First-principles data

clean Mo(110), surface Mo atom (bonded to 10 Mo, and to C of the adsorbate; level with the adsorbate-free surface's top heavy atom) beside intact adsorbed CO2, adsorbate coverage of 0.89 per nm² / r2SCAN on r2SCAN+rVV10 geometries (remark: at best metastable, as a reacted form is lower) / Bader charge of Mo (ground state): 0.23 e / Bader charge of Mo (with the core hole, counting its charge): -0.23 e